Compound & Symmetry & Method & E_vac − EF [eV] \\
\hline
Zr2TiC2(101) slab & No. 12 & DFT (r2SCAN) & 3.38 \\